First-principles data

Measurements on MgH2 (P42/mnm) find a bulk modulus of 45 GPa (TiO2 type). DFT-r2SCAN predicts that tetragonal magnesium dihydride has a bulk modulus of 54 GPa.
PET-OMat-S (machine-learned potential) predicts that a neutral Si vacancy (V(Si)) (next to 3 Nb, 5 Si and 2 W) in orthorhombic NbWSi4 [Cmmm] (36-atom supercell, referenced to the pure elements) has a formation energy of 2.65 eV.
DFT-PBE predicts that a neutral Zn vacancy (V(Zn)) in rhombohedral ordered Mg0.5Zn0.5SnO3 [R3] (40-atom supercell, referenced to the pure elements) has a formation energy of 6.03 eV.
r2SCAN+D3(BJ) predicts that a 2D sheet of rhombohedral CdPSe3 [R-3] (1-layer slab) (remark: doubtful) has a cleavage energy of 0.28 J/m2.
LAK predicts that tetragonal ordered GaSb0.5As0.25P0.25 [P-42m] has a hole mass (harmonic mean over directions) of 0.085 m_e and an energy of mixing from Ga4As3P and Ga4Sb3P in the P-43m structure of 22.52 meV/atom.
DFT-PBEsol gives Nb substituting for Mo in WMo2C3 [P-6m2] (1 in 8) a substitution energy of -0.05 eV.
DFT-PBEsol predicts that trigonal ordered InAs0.5Sb0.5 [P3m1] has a volume of 31.4 Å³/atom.
RPBE gives a Heusler MnAu2Al(110) slab (thickness t = 4.5 Å) a work function of 4.36 eV.